Calculated properties

compound, system, functional, remark, result
gaseous CrO2HEt, name: ethylhydridodioxochromium, ωB97M-V without VV10//ωB97X-D3(BJ), not checked against measurements, "α_iso (static, electronic) 9.76 Å^3"
beta-silicon nitride, "interstitial H atom, spin magnetic moments of 1 and 0 μB in charge states 0 and -1, respectively, metastable in charge state -1", HISS, one charge is never the lowest (negative U); this method missed its lab check, (0/-) CTL above the VBM 3.42 eV; (0/-) CTL below the CBM 3.21 eV